Relaxed structures from a DFT study of these cases:
- C on O's site with added H near the interface of amorphous Al2O3 on bixbyite In2O3(001)
- C on O's site near the interface of amorphous Al2O3 on bixbyite In2O3(001)

They can include metastable forms and reference structures, such as a clean host or a free molecule. Learned potentials proposed many of the starting structures, and made any amorphous part.

A periodic cell (Al44CHIn48O137, charge +5), relaxed in r2SCAN:
231
Lattice="10.1571 0 0 0 10.1571 0 0 0 26.5713" pbc="T T T"
O 6.579 4.106 0.009
O 2.021 4.537 0.314
O 3.912 9.481 0.281
In 2.712 7.788 0.924
In 0.243 9.844 1.03
In 7.914 2.72 1.063
In 0.11 4.977 1.058
In 7.629 7.757 1.115
In 5.326 0.571 1.188
In 2.741 2.769 1.213
In 5.366 5.431 1.209
O 9.334 1.247 2.037
O 1.227 6.441 2.108
O 6.328 9.096 2.091
O 4.254 4.017 2.188
O 4.027 6.78 2.296
O 8.775 4.127 2.442
O 9.099 8.661 2.433
O 1.743 9.163 2.368
O 3.698 1.313 2.498
O 6.816 6.326 2.484
O 6.542 1.742 2.564
O 1.411 3.607 2.67
In 7.841 0.112 3.256
In 2.685 5.227 3.25
In 10.003 2.645 3.621
In 0.491 7.744 3.592
In 5.543 7.734 3.604
In 4.943 2.644 3.699
In 2.69 0.124 3.925
In 7.803 5.192 3.998
O 4.025 8.684 4.71
O 8.765 1.219 4.824
O 1.359 1.651 4.794
O 6.459 3.64 4.781
O 1.745 6.302 4.849
O 9.13 6.769 4.763
O 6.824 9.157 4.81
O 3.667 4.099 4.864
O 4.119 1.295 5.233
O 9.213 3.983 5.218
O 6.335 6.4 5.202
O 1.271 9.06 5.161
In 0.165 0.43 6.138
In 2.695 2.648 6.137
In 7.788 2.637 6.132
In 5.232 4.845 6.147
In 0.173 5.535 6.132
In 2.686 7.729 6.123
In 7.782 7.727 6.127
In 5.243 9.906 6.11
O 6.348 1.287 7.121
O 4.103 6.365 7.14
O 1.257 3.99 7.156
O 9.228 9.051 7.164
O 6.79 4.038 7.513
O 8.761 6.293 7.531
O 3.659 9.126 7.491
O 1.712 1.211 7.56
O 9.097 1.659 7.593
O 4.008 3.589 7.632
O 1.378 6.784 7.637
O 6.443 8.678 7.568
In 7.761 0.089 8.279
In 2.682 5.171 8.301
In 0.468 2.641 8.638
In 5.567 2.603 8.638
In 4.912 7.678 8.61
In 9.972 7.692 8.689
In 2.691 0.049 9.012
In 7.769 5.147 8.991
O 9.091 3.566 9.849
O 6.411 6.689 9.777
O 6.803 1.153 9.89
O 4.024 1.629 9.857
O 1.682 4.095 9.925
O 3.649 6.183 9.929
O 8.695 9.123 9.891
O 1.324 8.652 10.041
O 4.141 8.95 10.21
O 1.264 1.284 10.311
O 6.327 3.927 10.262
O 9.214 6.36 10.336
In 5.242 0.359 11.144
In 2.68 2.677 11.098
In 7.727 7.683 11.139
In 0.021 9.983 11.121
In 7.715 2.611 11.202
In 0.11 4.765 11.222
In 5.205 5.421 11.168
In 2.76 7.617 11.195
O 6.373 9 12.229
O 9.149 1.29 12.304
O 4.112 3.794 12.283
O 1.277 6.268 12.4
O 6.751 6.262 12.475
C 3.342 0.306 12.643
O 6.314 1.687 12.594
O 8.77 4.001 12.642
O 1.347 3.436 12.688
O 3.951 6.617 12.698
O 9.274 8.732 12.654
O 2.541 9.444 12.75
In 7.692 0.09 13.352
In 2.688 4.991 13.428
O 3.361 1.051 13.692
In 5.52 7.589 13.722
In 9.998 2.582 13.846
In 0.231 7.414 13.757
In 4.891 2.638 13.964
In 7.691 5.163 13.966
O 8.844 6.659 14.88
O 6.494 3.698 14.989
O 3.386 3.917 15.036
O 4.472 8.892 14.981
O 7.093 8.921 14.95
O 8.648 1.123 15.055
In 2.561 9.589 15.1
O 5.97 1.274 15.226
O 6.113 6.237 15.198
O 1.557 7.795 15.285
O 1.072 1.082 15.406
O 9.018 3.602 15.471
Al 7.428 2.307 15.673
Al 5.74 9.796 15.764
O 1.162 5.12 16.033
Al 8.105 7.884 15.981
Al 9.743 0.481 16.312
Al 6.081 4.914 16.288
Al 2.875 4.497 16.682
Al 9.591 4.847 16.672
O 3.228 0.653 16.765
Al 1.392 6.833 16.848
O 9.233 9.054 16.769
Al 1.845 1.687 16.978
O 4.767 4.146 17.147
H 3.975 0.411 17.349
O 7.617 4.93 17.26
O 9.736 6.586 17.33
O 7.37 1.987 17.418
O 7.15 7.631 17.406
O 5.659 9.823 17.495
O 2.812 6.016 17.642
O 0.378 1.121 17.784
O 2.152 3.205 17.797
O 1.376 8.331 17.963
O 9.636 3.917 18.305
Al 7.765 6.313 18.423
Al 9.793 8.175 18.431
Al 6.508 0.776 18.637
Al 8.083 3.082 18.625
Al 5.873 8.227 18.615
Al 5.035 3.455 18.711
O 4.128 8.006 18.874
O 4.987 1.734 19.245
Al 1.011 3.717 19.224
O 6.252 6.515 19.309
Al 2.567 8.703 19.25
O 6.656 3.796 19.449
Al 3.268 6.201 19.425
Al 0.663 0.72 19.516
O 2.405 0.292 19.638
O 8.897 7.041 19.6
O 6.794 9.451 19.625
O 9.67 9.542 19.649
O 4.141 4.554 19.682
O 7.759 1.608 19.817
O 1.742 5.011 20.093
O 0.362 2.324 20.206
O 2.12 7.386 20.307
Al 3.996 0.992 20.737
Al 5.902 5.548 20.737
Al 8.2 9.791 20.734
Al 6.548 2.598 20.937
O 4.356 6.405 21.152
Al 3.759 4.122 21.415
Al 8.623 6.832 21.373
O 3.161 2.421 21.487
Al 1.664 6.183 21.64
O 5.645 1.235 21.668
Al 9.407 2.355 21.688
O 5.512 3.989 21.715
O 7.36 5.687 21.696
O 3.74 9.561 21.707
O 7.878 8.399 21.855
O 9.173 0.603 21.963
O 7.864 3.08 21.96
O 10.082 6.129 22.068
Al 3.989 7.793 22.201
O 2.54 4.678 22.532
O 0.222 3.442 22.62
O 2.419 7.362 22.848
O 1.472 1.012 22.861
Al 1.9 2.89 22.85
Al 7.003 4.271 23.1
Al 2.929 0.06 23.152
Al 0.018 0.086 23.394
Al 6.938 8.321 23.417
Al 5.761 1.197 23.459
Al 9.995 4.996 23.489
O 5.216 7.803 23.486
O 0.114 8.58 23.91
O 4.121 0.98 24.044
O 6.936 10.062 23.966
O 6.207 2.774 24.064
O 6.146 5.452 24.097
O 8.448 4.677 24.177
O 7.972 7.365 24.434
Al 1.784 7.735 24.539
O 1.786 3.172 24.615
O 0.936 5.873 24.58
O 2.506 9.4 24.594
O 9.53 1.102 24.735
Al 4.861 6.394 24.875
Al 2.398 4.918 25.234
O 4.173 4.616 25.289
Al 7.482 5.772 25.304
Al 7.971 0.398 25.364
O 3.168 6.833 25.438
Al 9.461 7.797 25.387
Al 5.33 3.283 25.535
Al 0.536 2.281 25.553
Al 3.261 0.5 25.714
O 6.046 6.757 26.263
O 0.911 8.1 26.279
O 8.636 9.185 26.282
O 6.952 1.252 26.443
O 4.272 2.026 26.379
O 1.635 1.181 26.497
O 9.645 3.262 26.509
O 8.827 6.356 26.531

A periodic cell (Al44CHIn48O137, charge +4, net moment 1 μB), relaxed in r2SCAN:
231
Lattice="10.1571 0 0 0 10.1571 0 0 0 26.5713" pbc="T T T"
O 6.568 4.104 0.018
O 2.018 4.524 0.312
O 3.912 9.477 0.287
In 2.712 7.781 0.934
In 0.243 9.838 1.039
In 7.91 2.717 1.07
In 0.112 4.97 1.068
In 7.631 7.755 1.129
In 5.325 0.567 1.197
In 2.739 2.764 1.225
In 5.368 5.432 1.227
O 9.331 1.244 2.031
O 1.232 6.439 2.108
O 6.327 9.091 2.099
O 4.252 4.012 2.191
O 4.03 6.779 2.31
O 8.771 4.125 2.442
O 9.104 8.658 2.439
O 1.748 9.158 2.371
O 3.699 1.308 2.501
O 6.82 6.325 2.492
O 6.542 1.738 2.567
O 1.403 3.614 2.667
In 7.841 0.107 3.267
In 2.687 5.223 3.265
In 10.003 2.641 3.624
In 0.498 7.737 3.606
In 5.547 7.731 3.625
In 4.946 2.638 3.709
In 2.702 0.111 3.936
In 7.809 5.189 4.009
O 4.029 8.674 4.735
O 8.772 1.218 4.814
O 1.369 1.644 4.767
O 6.464 3.638 4.78
O 9.133 6.765 4.762
O 6.826 9.15 4.819
O 3.672 4.09 4.863
O 1.747 6.299 4.853
O 4.131 1.281 5.231
O 9.221 3.981 5.215
O 6.338 6.394 5.205
O 1.286 9.05 5.165
In 0.181 0.428 6.133
In 2.7 2.635 6.138
In 7.793 2.635 6.138
In 0.176 5.531 6.148
In 7.784 7.719 6.142
In 5.247 9.898 6.14
In 5.236 4.84 6.161
In 2.691 7.714 6.153
O 6.361 1.282 7.119
O 4.107 6.354 7.15
O 9.242 9.04 7.147
O 1.267 3.982 7.153
O 1.742 1.2 7.512
O 6.798 4.04 7.511
O 8.759 6.29 7.525
O 3.671 9.106 7.538
O 9.117 1.658 7.559
O 4.019 3.572 7.625
O 1.379 6.763 7.645
O 6.444 8.675 7.586
In 7.804 0.082 8.271
In 2.687 5.138 8.327
In 0.476 2.631 8.637
In 5.575 2.604 8.645
In 4.91 7.669 8.648
In 9.973 7.688 8.703
In 2.664 0.05 9.027
In 7.774 5.15 9.005
O 6.876 1.182 9.849
O 9.099 3.575 9.837
O 6.414 6.693 9.798
O 4.06 1.578 9.878
O 3.674 6.189 9.909
O 8.71 9.118 9.897
O 1.726 4.039 9.953
O 1.327 8.641 10.026
O 1.175 1.267 10.191
O 6.328 3.924 10.258
O 9.216 6.345 10.325
O 4.096 8.979 10.321
In 5.369 0.332 11.051
In 2.642 2.555 11.178
In 7.735 2.625 11.211
In 0.127 4.752 11.225
In 5.2 5.404 11.191
In 2.71 7.552 11.174
In 7.752 7.675 11.165
In 0.05 9.972 11.178
O 6.354 9 12.233
O 9.131 1.293 12.325
O 4.107 3.817 12.3
O 1.269 6.278 12.374
O 6.265 1.658 12.546
O 6.739 6.261 12.494
O 8.736 3.993 12.647
C 2.714 0.822 12.718
O 1.299 3.484 12.726
O 3.927 6.653 12.705
O 9.204 8.705 12.664
O 1.937 9.95 12.807
In 7.682 0.088 13.363
In 2.678 5 13.439
In 5.513 7.58 13.73
O 3.411 1.04 13.775
In 0.222 7.41 13.759
In 9.978 2.591 13.865
In 4.892 2.657 13.948
In 7.693 5.172 13.98
O 8.857 6.634 14.941
O 6.484 3.699 15.008
O 4.471 8.865 15.005
O 7.093 8.914 14.963
O 8.648 1.122 15.091
O 3.373 3.923 15.062
In 2.569 9.582 15.08
O 5.984 1.262 15.194
O 6.119 6.24 15.232
O 1.544 7.806 15.319
O 1.085 1.106 15.421
O 8.997 3.613 15.501
Al 7.418 2.305 15.679
Al 5.737 9.795 15.763
Al 8.109 7.891 15.994
O 1.156 5.129 16.088
Al 9.77 0.478 16.315
Al 6.068 4.907 16.305
Al 2.868 4.508 16.697
Al 9.596 4.861 16.678
O 3.224 0.634 16.787
O 9.233 9.063 16.798
Al 1.389 6.842 16.874
Al 1.859 1.695 16.978
O 4.753 4.156 17.174
O 7.589 4.898 17.335
H 3.978 0.403 17.364
O 7.295 2.042 17.427
O 9.713 6.588 17.377
O 7.154 7.639 17.421
O 5.677 9.837 17.499
O 2.818 6.029 17.667
O 0.396 1.119 17.794
O 2.157 3.208 17.821
O 1.369 8.325 18.005
O 9.627 3.927 18.318
Al 7.78 6.335 18.437
Al 9.787 8.191 18.45
Al 6.514 0.803 18.642
Al 8.013 3.192 18.578
Al 5.88 8.244 18.624
Al 4.992 3.448 18.729
O 4.139 8.028 18.897
Al 0.999 3.723 19.227
O 4.973 1.732 19.266
O 6.262 6.535 19.329
Al 2.575 8.708 19.27
Al 3.254 6.192 19.446
Al 0.669 0.73 19.518
O 6.599 3.835 19.494
O 8.892 7.068 19.634
O 6.803 9.476 19.635
O 2.41 0.294 19.667
O 4.096 4.534 19.711
O 9.672 9.557 19.671
O 7.751 1.666 19.807
O 1.698 5.038 20.093
O 0.38 2.327 20.223
O 2.144 7.399 20.345
Al 3.989 0.988 20.749
Al 5.911 5.523 20.725
Al 8.201 9.783 20.748
Al 6.542 2.598 20.944
O 4.362 6.384 21.165
Al 8.611 6.832 21.394
O 3.163 2.417 21.518
Al 3.764 4.122 21.452
Al 1.647 6.181 21.648
O 5.643 1.232 21.68
Al 9.387 2.36 21.667
O 5.507 3.985 21.749
O 7.355 5.681 21.709
O 3.741 9.555 21.725
O 7.866 8.4 21.874
O 9.154 0.61 21.974
O 7.851 3.08 21.979
O 10.07 6.132 22.089
Al 3.979 7.779 22.198
O 2.515 4.674 22.534
O 0.203 3.432 22.625
Al 1.88 2.879 22.847
O 1.465 1 22.869
O 2.416 7.349 22.867
Al 6.993 4.269 23.109
Al 2.925 0.053 23.164
Al 0.005 0.088 23.397
Al 6.922 8.318 23.43
Al 5.755 1.196 23.468
Al 9.986 4.986 23.498
O 5.202 7.796 23.496
O 0.106 8.581 23.917
O 6.926 10.058 23.981
O 4.117 0.972 24.056
O 6.202 2.769 24.081
O 6.141 5.451 24.11
O 8.44 4.675 24.189
O 7.962 7.365 24.444
O 1.775 3.164 24.613
O 0.927 5.865 24.591
Al 1.779 7.731 24.551
O 2.501 9.395 24.607
O 9.523 1.096 24.746
Al 4.852 6.39 24.883
Al 2.388 4.907 25.233
O 4.16 4.609 25.272
Al 7.475 5.771 25.315
Al 7.965 0.394 25.374
Al 9.454 7.795 25.393
Al 5.32 3.283 25.542
O 3.161 6.829 25.455
Al 0.531 2.275 25.56
Al 3.258 0.497 25.723
O 6.037 6.754 26.273
O 0.904 8.095 26.284
O 8.629 9.181 26.29
O 4.266 2.024 26.386
O 1.633 1.178 26.503
O 6.948 1.248 26.452
O 9.639 3.261 26.511
O 8.822 6.354 26.538

A periodic cell (Al44CHIn48O137, charge +4, net moment 1 μB), relaxed in r2SCAN:
231
Lattice="10.1571 0 0 0 10.1571 0 0 0 26.5713" pbc="T T T"
O 6.565 4.088 0.027
O 2.016 4.536 0.296
O 3.903 9.47 0.306
In 2.7 7.779 0.937
In 0.233 9.836 1.046
In 7.903 2.714 1.077
In 0.113 4.971 1.062
In 7.624 7.756 1.127
In 5.313 0.571 1.212
In 2.733 2.782 1.22
In 5.362 5.434 1.221
O 9.326 1.25 2.048
O 1.218 6.448 2.121
O 6.327 9.101 2.108
O 4.24 4.028 2.198
O 4.024 6.792 2.314
O 8.761 4.14 2.449
O 9.092 8.665 2.445
O 1.74 9.17 2.386
O 3.689 1.33 2.511
O 6.804 6.339 2.496
O 6.53 1.752 2.578
O 1.395 3.633 2.664
In 7.838 0.126 3.28
In 2.674 5.248 3.275
In 9.989 2.674 3.632
In 0.495 7.764 3.617
In 5.53 7.759 3.631
In 4.939 2.669 3.719
In 2.682 0.15 3.946
In 7.804 5.224 4.014
O 4.02 8.719 4.747
O 8.754 1.262 4.832
O 1.357 1.693 4.782
O 6.45 3.681 4.797
O 9.12 6.811 4.782
O 6.808 9.194 4.835
O 3.665 4.136 4.875
O 1.743 6.346 4.872
O 4.114 1.33 5.245
O 9.213 4.029 5.231
O 6.332 6.439 5.213
O 1.267 9.101 5.182
In 0.168 0.488 6.153
In 2.687 2.694 6.152
In 7.778 2.69 6.157
In 5.223 4.898 6.173
In 0.16 5.59 6.168
In 2.679 7.778 6.173
In 7.768 7.773 6.157
In 5.233 9.953 6.155
O 6.338 1.345 7.147
O 1.262 4.055 7.17
O 4.109 6.429 7.172
O 9.218 9.109 7.165
O 1.722 1.28 7.525
O 6.788 4.113 7.536
O 9.099 1.726 7.585
O 4.005 3.647 7.642
O 8.742 6.361 7.553
O 6.431 8.733 7.608
O 3.656 9.183 7.562
O 1.358 6.835 7.661
In 7.78 0.151 8.297
In 2.683 5.228 8.34
In 0.448 2.731 8.655
In 5.565 2.69 8.672
In 4.897 7.753 8.686
In 9.953 7.772 8.722
In 2.662 0.168 9.048
In 7.748 5.238 9.041
O 6.866 1.274 9.879
O 4.048 1.698 9.914
O 9.093 3.69 9.861
O 3.66 6.3 9.93
O 6.402 6.79 9.875
O 8.684 9.194 9.921
O 1.698 4.179 9.964
O 1.314 8.757 9.999
O 1.165 1.404 10.199
O 6.306 4.025 10.295
O 9.186 6.442 10.35
O 4.083 9.094 10.338
In 5.352 0.441 11.088
In 7.729 2.728 11.233
In 2.629 2.75 11.204
In 2.688 7.679 11.179
In 7.757 7.749 11.246
In 0.035 10.091 11.158
In 0.136 4.903 11.269
In 5.179 5.517 11.25
O 6.344 9.082 12.243
O 9.124 1.402 12.323
O 4.054 4.001 12.332
O 1.234 6.524 12.349
C 2.702 0.986 12.648
O 6.245 1.758 12.591
O 8.749 4.081 12.628
O 6.699 6.323 12.628
O 1.98 10.082 12.605
O 3.939 6.817 12.712
O 9.226 8.831 12.666
O 1.303 3.732 12.789
In 7.679 0.161 13.353
In 2.618 5.305 13.589
O 3.365 1.156 13.73
In 5.497 7.671 13.815
In 10.005 2.687 13.867
In 0.346 7.703 13.903
In 4.82 2.813 13.952
In 7.79 5.213 14.036
O 8.841 6.825 14.732
O 6.435 3.85 15.006
O 4.323 8.945 15.022
O 6.926 9.023 14.961
In 2.407 9.679 15.001
O 8.466 1.17 15.077
O 3.555 4.205 15.075
O 1.84 6.828 15.149
O 0.885 1.255 15.191
O 5.789 1.419 15.282
O 8.881 3.67 15.462
O 6.346 6.5 15.562
Al 7.294 2.368 15.696
Al 5.571 9.922 15.769
Al 7.901 7.827 15.862
Al 9.701 0.464 16.143
O 1.214 3.841 16.225
Al 6.103 4.965 16.386
O 9.355 8.946 16.421
O 2.998 0.962 16.565
Al 1.586 2.099 16.756
Al 2.987 4.32 16.789
Al 9.753 4.53 16.784
Al 1.498 6.832 16.887
O 4.812 4.116 17.221
O 10.005 6.254 17.166
H 3.471 0.779 17.389
O 7.247 2.016 17.445
O 7.604 4.81 17.438
O 5.737 9.715 17.483
O 0.299 1.166 17.618
O 7.643 7.742 17.623
O 2.714 5.838 17.686
O 1.31 8.304 17.886
O 2.413 3.047 18.162
Al 9.6 8.132 18.211
O 9.658 3.783 18.455
Al 7.796 6.218 18.51
Al 6.469 0.743 18.646
Al 7.986 3.119 18.628
Al 5.863 8.219 18.645
Al 4.902 3.339 18.756
O 4.082 7.925 18.814
O 4.912 1.622 19.24
O 6.222 6.496 19.224
Al 2.507 8.633 19.205
Al 0.624 0.666 19.317
Al 1.11 3.594 19.358
O 6.547 3.735 19.527
Al 3.258 6.155 19.461
O 9.554 9.522 19.455
O 2.351 0.198 19.589
O 9.032 6.882 19.572
O 4.206 4.574 19.746
O 6.695 9.434 19.701
O 7.713 1.572 19.829
O 0.39 2.174 20.23
O 1.824 4.905 20.25
O 2.075 7.321 20.273
Al 3.934 0.947 20.723
Al 5.854 5.448 20.656
Al 8.19 9.756 20.689
Al 6.524 2.552 20.979
O 4.369 6.426 21.142
Al 8.646 6.759 21.331
O 3.117 2.399 21.48
Al 3.721 4.104 21.463
O 7.345 5.631 21.597
O 5.587 1.214 21.687
Al 9.4 2.283 21.656
Al 1.662 6.158 21.671
O 3.703 9.539 21.715
O 5.481 3.957 21.785
O 7.905 8.335 21.813
O 9.161 0.528 21.947
O 7.858 3.018 21.986
O 10.084 6.09 22.09
Al 3.998 7.782 22.208
O 0.214 3.404 22.58
O 2.566 4.649 22.66
O 2.42 7.348 22.845
O 1.458 0.982 22.903
Al 1.879 2.846 22.871
Al 6.977 4.24 23.09
Al 2.915 0.031 23.172
Al 10.153 0.055 23.39
Al 6.955 8.293 23.383
Al 5.74 1.172 23.468
Al 9.993 4.948 23.491
O 5.225 7.795 23.486
O 0.119 8.557 23.923
O 6.931 10.035 23.954
O 4.101 0.962 24.063
O 6.202 2.74 24.091
O 6.149 5.444 24.088
O 8.435 4.653 24.164
O 7.975 7.35 24.427
Al 1.779 7.709 24.545
O 1.74 3.144 24.629
O 0.917 5.855 24.587
O 2.515 9.364 24.616
O 9.506 1.076 24.734
Al 4.859 6.373 24.875
Al 2.395 4.891 25.201
O 4.175 4.594 25.296
Al 7.482 5.763 25.293
Al 7.949 0.374 25.365
O 3.166 6.811 25.43
Al 9.46 7.775 25.393
Al 0.507 2.248 25.567
Al 5.324 3.261 25.551
Al 3.248 0.48 25.732
O 6.043 6.742 26.262
O 0.905 8.081 26.292
O 8.627 9.165 26.285
O 4.256 2.011 26.395
O 1.618 1.159 26.509
O 6.943 1.227 26.458
O 9.63 3.246 26.521
O 8.817 6.343 26.534

A periodic cell (Al44CHIn48O137, charge +5), relaxed in r2SCAN:
231
Lattice="10.1571 0 0 0 10.1571 0 0 0 26.5713" pbc="T T T"
O 6.556 4.11 0.015
O 2.01 4.543 0.313
O 3.898 9.485 0.301
In 2.7 7.79 0.939
In 0.23 9.844 1.041
In 7.898 2.729 1.067
In 0.101 4.989 1.058
In 7.618 7.765 1.127
In 5.313 0.576 1.203
In 2.727 2.782 1.225
In 5.357 5.442 1.221
O 9.322 1.256 2.037
O 1.22 6.449 2.121
O 6.321 9.105 2.11
O 4.244 4.028 2.198
O 4.022 6.794 2.317
O 8.767 4.138 2.446
O 9.092 8.666 2.446
O 1.737 9.172 2.384
O 3.694 1.327 2.51
O 6.808 6.336 2.496
O 6.536 1.753 2.571
O 1.403 3.628 2.676
In 7.838 0.124 3.266
In 2.68 5.242 3.265
In 9.998 2.659 3.62
In 5.54 7.747 3.626
In 0.495 7.759 3.609
In 4.946 2.661 3.708
In 2.697 0.134 3.937
In 7.811 5.21 4.008
O 4.033 8.7 4.747
O 8.768 1.238 4.824
O 1.367 1.671 4.779
O 6.463 3.66 4.792
O 9.136 6.788 4.78
O 6.827 9.175 4.832
O 3.675 4.12 4.875
O 1.753 6.323 4.87
O 4.132 1.309 5.242
O 9.223 4.006 5.227
O 6.345 6.42 5.217
O 1.286 9.074 5.18
In 0.182 0.457 6.133
In 2.704 2.668 6.136
In 7.795 2.66 6.138
In 7.789 7.747 6.144
In 5.253 9.928 6.137
In 5.239 4.868 6.162
In 0.181 5.558 6.151
In 2.696 7.744 6.157
O 6.363 1.308 7.141
O 1.278 4.023 7.17
O 4.123 6.387 7.171
O 9.249 9.072 7.165
O 1.746 1.239 7.52
O 6.806 4.074 7.527
O 9.118 1.689 7.574
O 4.022 3.606 7.645
O 8.772 6.326 7.554
O 6.457 8.701 7.603
O 3.683 9.135 7.552
O 1.39 6.8 7.669
In 7.808 0.111 8.277
In 2.703 5.182 8.334
In 0.478 2.676 8.627
In 5.59 2.645 8.65
In 4.929 7.705 8.655
In 9.981 7.726 8.712
In 2.69 0.104 9.018
In 7.788 5.183 9.014
O 9.124 3.627 9.846
O 6.438 6.737 9.845
O 6.902 1.222 9.873
O 4.083 1.624 9.894
O 3.687 6.239 9.936
O 8.713 9.141 9.912
O 1.74 4.106 9.975
O 1.346 8.692 10.039
O 1.191 1.325 10.187
O 6.354 3.968 10.281
O 4.127 9.035 10.325
O 9.232 6.389 10.372
In 5.393 0.38 11.067
In 0.054 10.036 11.144
In 2.652 2.611 11.166
In 7.765 2.669 11.218
In 0.152 4.805 11.243
In 5.238 5.466 11.2
In 2.748 7.639 11.178
In 7.774 7.7 11.215
O 6.387 9.03 12.241
O 9.162 1.346 12.322
O 4.12 3.882 12.268
O 1.29 6.405 12.413
O 6.282 1.707 12.579
O 8.79 4.018 12.638
O 6.725 6.266 12.607
C 2.736 0.868 12.698
O 1.337 3.58 12.744
O 3.98 6.753 12.699
O 9.258 8.798 12.651
O 2.028 9.944 12.777
In 7.705 0.134 13.355
In 2.726 5.115 13.373
O 3.369 1.171 13.772
In 0.281 7.591 13.804
In 5.544 7.625 13.808
In 10.034 2.611 13.889
In 4.885 2.764 13.936
In 7.795 5.153 14.025
O 8.825 6.784 14.701
O 6.435 3.831 15.016
O 3.591 4.32 15.032
O 4.417 8.95 14.985
O 7.003 9.002 14.957
O 8.529 1.18 15.069
In 2.541 9.72 15.108
O 0.958 1.096 15.235
O 5.851 1.39 15.263
O 1.724 7.773 15.281
O 8.89 3.655 15.457
O 6.36 6.491 15.553
Al 7.335 2.366 15.701
Al 5.661 9.893 15.765
Al 7.95 7.8 15.875
O 1.256 3.748 16.131
Al 9.713 0.451 16.185
Al 6.074 4.966 16.386
O 9.364 8.945 16.437
O 3.059 0.969 16.663
Al 2.96 4.377 16.747
Al 9.832 4.493 16.736
Al 1.626 2.069 16.814
Al 1.45 7.045 16.913
O 10.086 6.201 16.983
O 4.759 4.122 17.2
O 7.253 2.016 17.441
H 3.583 0.824 17.465
O 7.548 4.825 17.458
O 5.739 9.718 17.485
O 0.294 1.189 17.646
O 2.678 5.94 17.578
O 7.681 7.754 17.628
O 1.191 8.369 18.051
O 2.385 3.115 18.169
Al 9.495 8.24 18.297
O 9.643 3.8 18.407
Al 7.742 6.239 18.524
Al 7.941 3.176 18.603
Al 6.435 0.774 18.659
Al 5.767 8.265 18.693
Al 4.82 3.364 18.755
O 3.992 7.991 18.826
O 4.848 1.634 19.21
O 6.158 6.546 19.199
Al 2.442 8.697 19.316
Al 0.563 0.719 19.369
Al 1.063 3.641 19.362
O 6.482 3.752 19.506
Al 3.169 6.189 19.452
O 9.455 9.61 19.5
O 9.013 6.898 19.559
O 2.286 0.265 19.652
O 4.15 4.623 19.735
O 6.621 9.466 19.73
O 7.654 1.601 19.84
O 0.333 2.241 20.247
O 1.76 4.983 20.202
O 2.043 7.361 20.34
Al 3.9 0.987 20.738
Al 5.81 5.499 20.65
Al 8.104 9.832 20.738
Al 6.493 2.601 20.977
O 4.341 6.466 21.145
Al 8.624 6.8 21.335
O 3.092 2.447 21.478
Al 3.704 4.145 21.468
O 7.317 5.674 21.556
O 5.556 1.258 21.681
Al 9.367 2.332 21.692
Al 1.633 6.186 21.706
O 3.674 9.564 21.712
O 5.454 4.004 21.776
O 7.871 8.372 21.819
O 9.118 0.58 21.975
O 7.827 3.074 21.977
O 10.051 6.122 22.106
Al 3.972 7.808 22.225
O 0.189 3.437 22.613
O 2.521 4.689 22.627
O 1.436 1.008 22.892
Al 1.856 2.875 22.874
O 2.403 7.372 22.877
Al 6.945 4.272 23.095
Al 2.888 0.052 23.178
Al 10.133 0.082 23.398
Al 6.927 8.319 23.397
Al 5.717 1.2 23.468
Al 9.963 4.981 23.512
O 5.197 7.832 23.502
O 0.098 8.582 23.926
O 6.913 10.067 23.951
O 4.081 0.983 24.058
O 6.173 2.774 24.079
O 6.123 5.487 24.077
O 8.401 4.68 24.166
O 7.954 7.374 24.43
O 1.746 3.163 24.633
O 0.902 5.87 24.601
Al 1.76 7.738 24.567
O 2.487 9.395 24.626
O 9.497 1.1 24.745
Al 4.838 6.403 24.884
Al 2.38 4.91 25.224
O 4.159 4.62 25.292
Al 7.455 5.786 25.298
Al 7.937 0.395 25.365
Al 9.438 7.799 25.394
O 3.147 6.835 25.453
Al 0.505 2.27 25.571
Al 5.305 3.281 25.552
Al 3.238 0.502 25.735
O 6.027 6.761 26.267
O 0.886 8.098 26.298
O 8.608 9.186 26.289
O 6.927 1.254 26.448
O 4.247 2.027 26.393
O 1.611 1.18 26.517
O 9.621 3.273 26.512
O 8.803 6.36 26.531
